Simulation summary

| Formula | Space group | Case | Theory | Remark | Result | measured |
|---|---|---|---|---|---|---|
| Ta₁₃Mo₃ | Amm2 | - | vdW-DF3-opt1 | - | mean density of states in a window of roughly ±0.4 eV centred on EF 1.142 states/eV per atom | - |
| Ba₃Mg₆Cu₂AgIn₃ | Fmm2 | - | r2SCAN | - | mean density of states in a window of roughly ±0.4 eV centred on EF 0.559 states/eV per atom | - |
| Ta₂WMo₂Si₃ | C2/c | hafnium dopant on a tantalum site, 1 in 8 | HSE03 | - | mean density of states in a window of roughly ±0.4 eV centred on EF 0.402 states/eV per atom | - |
| Ac₂CoCuO₆ | C2/m | neutral copper-site vacancy, 40-atom cell | PBEsol | - | mean density of states in a window of roughly ±0.4 eV centred on EF 0.554 states/eV per atom; spin polarization near the Fermi level -65.34 %; largest on-site spin moment 1.177 μ_B | - |
| Pd5S2 | P-1 | Cu substituting for Pd (10-fold site), 1 in 20 | r2SCAN+rVV10 | doubtful: the average over energy may be far from the value at the Fermi level itself, and can even change the other way | mean density of states in a window of roughly ±0.4 eV centred on EF 0.544 states/eV per atom | - |
| infinite-layer SrCuO2 | P4/mmm | F substituting for O, 1 in 16 | PBEsol | - | mean density of states in a window of roughly ±0.4 eV centred on EF 0.172 states/eV per atom | - |
| TiSi | C2/c | - | PBEsol | - | mean density of states in a window of roughly ±0.4 eV centred on EF 0.454 states/eV per atom; VRH shear modulus G 98.73 GPa; aggregate Young's modulus Y (VRH) 244.4 GPa; Voigt-Reuss-Hill Poisson ratio ν_VRH 0.238; polycrystalline longitudinal sound velocity 8.127 km/s; transverse elastic wave velocity in the polycrystal 4.766 km/s | TiSi (Pnma): Young's modulus 214.84 GPa |
| CaLa2Ag3Au3 | P-62m | - | HSE06 | - | mean density of states in a window of roughly ±0.4 eV centred on EF 0.540 states/eV per atom; formation energy referenced to the P6/mmm phases of CaLa₂Ag₆ and CaLa₂Au₆ -22.35 meV atom⁻¹ | - |